Calculated properties

Q: What does r2SCAN give for Ti5SiSb2 [Pnma]?
A: The bulk modulus is 126 GPa.

Q: What does r2SCAN+rVV10 give for tetragonal rutile SnO2?
A: The total magnetic moment per atom is 0.00 μ_B/atom.

Q: What does r2SCAN give for the calcium titanium vanadium nitride Ca3Ti2VN6 [P-1]?
A: The maximum magnetic moment on an individual atom is 0.61 μ_B, the magnetic polarization J is 0.00 T and the min(E_non-FM) − E_FM is -25 meV per magnetic atom.

Q: What does r2SCAN give for the (321) surface of V5GaSb2 [I4/mcm] (remark: may be polar)?
A: The specific surface energy is 1.43 J m-2.

Task: estimate the r2SCAN result for Co3RuRh2 [R32].
Answer: maximum magnetic moment on an individual atom 2.16 μ_B, magnetic polarization J 1.28 T, absolute value of the spin polarization at E_F 33 % and min(E_non-FM) − E_FM 9.5 meV per magnetic atom

Task: estimate the r2SCAN result for YAg3 intermetallic [Pmmn] (without spin polarization).
Answer: cell volume per atom 20.1 A^3/atom

Task: estimate the r2SCAN result for CaSc2Si2 [P4/mbm].
Answer: cell volume per atom 21.6 A^3/atom

Task: estimate the HSE06 result for AlBO3 [P-3m1].
Answer: calculated energy band gap 7.09 eV

Task: estimate the r2SCAN result for the cesium praseodymium nitride Cs3PrN2 [C2/m] (remark: 4f moments left out).
Answer: total magnetic moment per atom 0.00 μ_B/atom

Q: What does r2SCAN+rVV10 give for Pt2TiSiS6 [Cmcm]?
A: The formation energy per atom is -0.75 eV/atom.

Task: estimate the r2SCAN result for the copper gallium oxide CuGa3O6 [R-3].
Answer: total magnetic moment per atom 0.00 μ_B/atom

Q: What does r2SCAN give for the gadolinium magnesium oxide Gd2Mg2O5 [Cmcm]?
A: The cell volume per atom is 12.4 A^3/atom.

Task: estimate the r2SCAN result for the barium strontium beryllium oxide Ba2Sr2BeO5 [C2/m].
Answer: calculated density 5.45 g cm⁻³, energy above the lowest-energy combination of other phases 54 meV per atom and cohesive energy E_c 5.43 eV/atom

Task: estimate the r2SCAN result for ZrMoGa3 [Cm].
Answer: formation energy per atom -0.38 eV/atom

Task: estimate the r2SCAN+rVV10 result for In3AsS6 [C2].
Answer: formation energy per atom -0.60 eV/atom

Q: What does r2SCAN+U give for Mn6CrO7 [P42/mmc]?
A: The formation energy per atom is -1.94 eV/atom.

Task: estimate the r2SCAN+rVV10 result for the nickel titanium telluride NiTi2Te5 [R-3m] (remark: the magnetic order is undecided).
Answer: maximum magnetic moment on an individual atom 0.15 μ_B, magnetic polarization J 0.01 T, absolute value of the spin polarization at E_F 20 % and min(E_non-FM) − E_FM 1 meV per magnetic atom

Task: estimate the r2SCAN+rVV10 result for Sb2SiS6 [P-1].
Answer: cell volume per atom 25.6 A^3/atom

Q: What does r2SCAN give for the indium nitride In3N [P6_3/m]?
A: The formation energy per atom is 0.36 eV/atom.

Task: estimate the r2SCAN+rVV10 result for K2NbSe3 [C2/m].
Answer: cell volume per atom 27.2 A^3/atom

Task: estimate the r2SCAN result for CaTa2Ni4 intermetallic [C2/m] (remark: the magnetic order is undecided).
Answer: maximum magnetic moment on an individual atom 0.08 μ_B, magnetic polarization J 0.01 T and absolute value of the spin polarization at E_F 1 %

Q: What does r2SCAN give for the (210) facet of bismuth titanium osmium oxide BiTiOsO6 [Pna2_1]?
A: The specific surface energy is 0.99 J m-2.

Task: estimate the r2SCAN result for the indium ruthenium oxide In2RuO6 [P2_12_12].
Answer: formation energy per atom -1.36 eV/atom

Task: estimate the r2SCAN result for CoNi8Si2 [Immm].
Answer: bulk modulus 212 GPa

Task: estimate the r2SCAN result for MgTaO3 [Pbcn].
Answer: formation energy per atom -2.95 eV/atom

Q: What does DD-r2SCANH with spin-orbit coupling give for the lithium copper indium telluride LiCuIn2Te4 [I-4]?
A: The energy by which the lowest direct gap exceeds the band gap with the DD-r2SCANH functional is 0.00 eV.

Q: What does r2SCAN+rVV10 give for the scandium tin oxide Sc2Sn2O5 [Pcca]?
A: The cell volume per atom is 14.8 A^3/atom.

Task: estimate the r2SCAN+rVV10 result for Bi2PN [P2].
Answer: calculated density 8.02 g cm⁻³, energy above the lowest-energy combination of other phases 87 meV per atom, cohesive energy E_c 3.46 eV/atom and density of states at the Fermi level 0.08 per eV per atom

Q: What does r2SCAN+rVV10 give for Si3S4 [I-4m2]?
A: The calculated density is 2.42 g cm⁻³, the energy above the lowest-energy combination of other phases is 66 meV per atom and the cohesive energy E_c is 4.40 eV/atom.

Q: What does r2SCAN+rVV10 give for Sc2Ge2TeF13 [P21/c]?
A: The bulk modulus is 60 GPa.

Q: What does r2SCAN give for BaGeSi [Pnma]?
A: The total magnetic moment per atom is 0.00 μ_B/atom.

Q: What does r2SCAN+rVV10 give for RhZrSbSe5 [P21/m]?
A: The calculated density is 5.69 g cm⁻³, the energy above the lowest-energy combination of other phases is 97 meV per atom and the cohesive energy E_c is 4.30 eV/atom.